Computed values

Formula, System, Functional, Remark, Result
Nb on Al's site in a stack of amorphous Al2O3 between Mo(110) electrodes, "2.4 Å from the electrode's outer plane at interface 1, at a site bonded to 4 O, 8.9×10¹³ per cm²", r2SCAN, one site in one model; includes another atom's leaving its site; includes a wider rearrangement of the stack; not checked against measurements, formation energy at the electrode's Fermi level (against bcc Nb and fcc Al) 0.86 eV
interstitial H in a stack of amorphous HfO2 and amorphous SiO2 between TiN(001) electrodes with 1.7 more O per nm², "3.2 Å inside the electrode from interface 1 (with the amorphous HfO2), 8.6×10¹³ per cm²", r2SCAN, one site in one model; not checked against measurements, "E_form (E_F = electrode Fermi level, μ referenced to molecular H2) 2.33 eV"
an O vacancy in a stack of amorphous HfO2 between TaN(001) electrodes with 4.8 more O per nm², "8.1 Å from the electrode's outer plane at interface 2, in the amorphous HfO2, at a site bonded to 3 Hf, 8.0×10¹³ per cm²", LAK, one site in one model; only metastable here; includes a wider rearrangement of the stack; not checked against measurements, "E_form (E_F = electrode Fermi level, μ referenced to molecular O2) 5.68 eV; O scavenging energy, site to pre-existing electrode N vacancy (negative if favorable) 4.05 eV; energy to move O from this site to the nearer interface (negative if favorable) 2.79 eV"
Al on Hf's site in a stack of monoclinic HfO2(010) between TiN(001) electrodes with 3.7 more O per nm², "5.9 Å from the electrode's outer plane at interface 1, in the monoclinic HfO2, at a site bonded to 7 O, 9.4×10¹³ per cm²", r2SCAN, one site in one model; not checked against measurements, "ΔE_f at the electrode E_F, fcc Al and hcp Hf as chemical-potential references 2.12 eV"